Calculated properties

Calculations on the gas-phase reaction H2O + Si(OCH3)(OSiH3)3 → Si(OH)(OSiH3)3 + CH3OH (second reactant: a molecular model of a methoxy group; surface modeled: silica) with ωB97X-D3(BJ) yield a H-O distance (new bond in the first product) of 0.96 Å, a H-O Mayer bond order (new bond in the first product) of 0.93, a C-O distance (new bond in the second product) of 1.42 Å, a C-O Mayer bond order (new bond in the second product) of 0.97 and a Hirshfeld charge on the C in the second product of -0.04 e.

With transition-state theory on HSE06-D3(BJ)//r2SCAN+rVV10 with a ωB97M-V cluster correction, we obtain for the etch step (*O)2SiF2 + CF2(g) → (*O)SiF2-CF2-*O (CF2 inserting into the Si-O back bond) on α-quartz SiO2(0001) surface with 9.7 geminal OH groups per nm² (1.44 nm² cell) (remark: r2SCAN+rVV10 missed its lab check on barriers; a higher saddle may lie on the way) a log10 of the rate of crossing the barrier in s⁻¹ (from the gas at 1 Torr, per free site, 25 °C) of -18.6, a log10 of the rate of crossing the barrier in s⁻¹ (from the gas at 1 Torr, per free site, 250 °C) of -10.5, a log10 of the rate of crossing the barrier in s⁻¹ (from the gas at 1 Torr, per free site, 600 °C) of -6.1, a log10 of the rate constant of crossing the barrier in s⁻¹ (from the adsorbed state, 25 °C) of -14.3, a log10 of the rate constant of crossing the barrier in s⁻¹ (from the adsorbed state, 250 °C) of -3.6 and a log10 of the rate constant of crossing the barrier in s⁻¹ (from the adsorbed state, 600 °C) of 2.1.

Calculations on a near-interface V_O at the 4H-SiC(11-20)/SiO2 interface (4.0 Å into the amorphous SiO2 from interface 2, at a site bonded to 2 Si) with hybrid DFT (HSE06) (remark: one site in one model; a metastable level; not converged with the cell's size; this method missed its lab check) yield a vertical level above valence band of 4H-SiC (charge +2 to +1) of 3.22 eV, a relaxation energy after the vertical transition (charge +2 to +1) of 2.08 eV and a mass-weighted displacement ΔQ between the charge states (+2/+1) of 3.2 amu^½ Å.

Calculations on Cl loss from TaCl3* to give TaCl2* and Cl* on the N-terminated (10-11) facet of epsilon-TaN with rev-vdW-DF2 yield a Ta-Cl distance in the transition state (breaking bond) of 3.25 Å, a magnitude of the transition state's imaginary frequency (rigid slab) of 76 cm-1, a net Bader charge on the adsorbate in the transition state of -0.24 e and a zero-point correction to the forward barrier of -0.01 eV.